According to GGA-PBEsol, the (111) surface plane of ordered Mg0.75Cd0.25 [Pm-3m] (d_slab = 12.7 Å) has a surface energy γ of 0.62 J/m2.
According to GGA-PBEsol, the (001) surface plane of CoNi2Si6 [Immm] (d_slab = 17.0 Å) has a surface energy γ of 1.56 J/m2.
At the PET-OMAD-S (machine-learned potential) level, the (001) surface plane of C49 zirconium disilicide (d_slab = 7.4 Å) shows a surface energy γ of 1.72 J/m2.
According to GGA-PBE, the (001) surface plane of W4GaS8 [F-43m] (d_slab = 9.8 Å) has a surface energy γ of 0.39 J/m2.
At the PET-MAD-S 1.6 (machine-learned potential) level, the (110) surface plane of Ti2VC2N [I4mm] (d_slab = 4.2 Å) shows a surface energy γ of 1.70 J/m2.
According to r²SCAN, the (110) surface plane of CuTlSe2 [I-42d] (d_slab = 4.1 Å) has a surface energy γ of 0.29 J/m2.
At the GGA-PBEsol level, the (110) surface plane of lanthanum diantimonide [Cmce] (d_slab = 8.9 Å) shows a surface energy γ of 0.94 J/m2.
At the r2SCAN+rVV10 level, the (110) surface of CaCrO4 [I41/amd] (7.8 Å film) (remark: doubtful) shows a surface energy γ of 0.68 J/m2.